First-principles data

Compound & Space group & Case & Method & Remark & Workfunction [eV] \\
\hline
Ca5ZnPb3 & P63/mcm & (11-20) surface, 9.4 Å film & r2SCAN+SOC & - & 3.38 \\
Hf2Nb2CN2 & Imm2 & (100) face, film thickness 8.8 Å & r2SCAN meta-GGA & - & 3.12 \\
SrMg2Pt & R3m & (11-20) surface, 13.8 Å film & r2SCAN meta-GGA & - & 3.07 \\
W5Mo4 & - & thin (100)-oriented layer, with a thickness of about 9 Å & r2SCAN meta-GGA & - & 4.04 \\
CaIrPtSi2 & P4/nmm & (100) face, film thickness 4.1 Å & r2SCAN+SOC & - & 4.14 \\
ScMo5 & Cmmm & (010) face, film thickness 9.6 Å & r2SCAN meta-GGA & - & 3.85 \\
tetragonal antiperovskite Li2HOCl & - & two-dimensional (2D) nanosheet, 5-layer & r2SCAN+rVV10 & doubtful & 8.87 \\
Mg3Ga & Pm-3m & (111) face, film thickness 10.0 Å & HSE06 hybrid DFT & - & 3.83 \\
ordered In0.6Ga0.4Te & I4/mmm & (110) face, film thickness 12.1 Å & r2SCAN meta-GGA & - & 4.53 \\
NbP2 & C2/m & (110) surface, 9.0 Å film & HSE06 hybrid DFT & - & 5.20 \\
Nb2MoS6 & - & two-dimensional (2D) nanosheet & WC & - & 6.12 \\
Nb2CSSe & - & two-dimensional (2D) nanosheet & r2SCAN meta-GGA & doubtful & 5.16 \\